When Rh on Si's site in Ti5Si3 (P63/mcm) is calculated with r2SCAN (remark: not checked against measurements), the Rh impurity formation energy, referenced to bulk Rh and bulk Si is 1.22 eV. When a Zn atom (bonded to 3 Rh of the surface) of the adsorbed product of the step ZnEt* → Zn* + Et* (earlier: ZnEt2 dissociates at its bond to Et) on bare Rh(111) (coverage 1.01 per nm²) is calculated with r2SCAN+rVV10 (remark: the product may have lower forms), the distance from Zn to the nearest surface Rh atom is 2.48 Å, the length of the longest bond from zinc to surface rhodium is 2.51 Å and the perpendicular height above the outermost heavy atom of the adsorbate-free substrate is 2.0 Å. When the Mo-Ga pair (MoIn–GaIn) in c-In2O3 (charge +2, spin 1/2, on the In site with 6 O at a mean 2.19 Å and the In site with 6 O at a mean 2.19 Å, about C1 symmetry, nucleus: In with 6 O at 2.12 to 2.29 Å, 3.38 Å from the atom with the most spin) is calculated with HSE06 (remark: the isotropic part lacks core polarization), the ¹¹⁵In isotropic hyperfine constant is 186 MHz and the ¹¹⁵In anisotropic HF coupling A_aniso (A∥ = A_iso + 2A_aniso) is 4.68 MHz. We ran harmonic transition-state theory on RPBE//rev-vdW-DF2 on the reaction SiH4* → SiH3* + H* on Ni-terminated δ-Ni2Si(100) (axes b < a < c) precovered with 1.9 (EtCp) per nm² (supercell area of 1.57 nm²) (remark: any barrier to entering the layer is left out) and found that its decadic logarithm of the reactive sticking coefficient at 300 °C in the absence of blocking by the layer is -1.9.